Calculations on WRhGdO6 (#163) with r2SCAN+U (remark: the magnetic order is undecided) yield a maximum local magnetic moment of 6.87 μB, a spontaneous magnetization of 0.71 T and a magnetic energy difference ΔE = E_other − EFM (lowest-energy other order) of 0.0 meV per magnetic atom. Calculations on OsZrP (#62) with DFT (PBE) yield a net magnetic moment μ of 0.00 μB per atom. With r2SCAN+U, we obtain for FeLiCl3 (#38) a maximum local magnetic moment of 3.60 μB, a spontaneous magnetization of 0.23 T and a magnetic energy difference ΔE = E_other − EFM (lowest-energy other order) of -10 meV per magnetic atom. With r2SCAN+U, we obtain for VCrO3F (#1) a net magnetic moment μ of 0.67 μB per atom. With hybrid DFT (HSE06), we obtain for ordered In0.5Al0.5SiSe3 (#1) a theoretical minimum direct band gap of 3.27 eV. Calculations on Sn2LiAs2 (#166) with rev-vdW-DF2 yield a net magnetic moment μ of 0.00 μB per atom. With r2SCAN+rVV10, we obtain for AlNi2KO6 (#148) a theoretical band gap of 2.04 eV. Calculations on Cs3PbF5 (P63mc) with DFT (r2SCAN) yield a net magnetic moment μ of 0.00 μB per atom.